According to PBE+U, monoclinic AgFeZr₂F₁₁ (C2/m) has a formation energy of -3.44 eV/atom.
At the PET-OMat-S (machine-learned potential) level, Ti2V2GeSi (P4mm) shows a formation energy of -0.62 eV/atom.
According to MACE-MPA-0 (machine-learned potential), rhombohedral Na₂Mn₃NbO₈ (R3̄m) (remark: not the ground state) has a volume of 12.7 Å3/atom.
According to LDA, 6H-germanium carbide (P63mc configuration 2 prior to optimization) has a theoretical Eg (direct) of 3.364 eV.
According to PET-OMat-S (machine-learned potential), orthorhombic HfSnO₄ (Cmmm) (remark: without LO-TO splitting) has a top zone-centre optical mode of 737 cm^-1.
At the PBE level, hexagonal Pd₂Ge (P6₃/mmc) (P = 5 GPa) shows a volume of 14.9 Å3/atom.
According to PBEsol, W5Si3 (I4/mcm) (+2% uniaxial strain along [001]) has a volume of 14.3 Å3/atom.
At the PBEsol level, orthorhombic Pb₂TiSnO₆ (Pmm2) (cell parameters taken from Pb₂ZrSnO₆) shows a directionally averaged hole effective mass (harmonic mean) of 0.826 m_0.